First-principles data

We ran PBEsol on Ti2Ta3Nb3 (Immm) and found that its mean density of states in a window of roughly ±0.2 eV centred on E_F is 1.579 states/eV per atom.